First-principles data

crystal & theory & remark & S–T gap (E$_{singlet}$ − E$_{triplet}$) [kJ/mol] \\
\hline
gaseous Mo(HCOO)I3 & PW6B95-D3(BJ)//ωB97X-D3(BJ) & the singlet is spin-contaminated, so the true gap may be twice this & 31.8 \\
gaseous RuO(CH3)Cp(CO) & ωB97M-V//ωB97X-D3(BJ) & the singlet is spin-contaminated, so the true gap may be twice this & 11.0 \\
gaseous Mo(CH3)Br3 & r²SCAN-D4//ωB97X-D3(BJ) & the singlet is spin-contaminated, so the true gap may be twice this & 44.8 \\
gaseous Mo(CH3)3Cl & ωB97M-V//ωB97X-D3(BJ) & the singlet is spin-contaminated, so the true gap may be twice this & 40.7 \\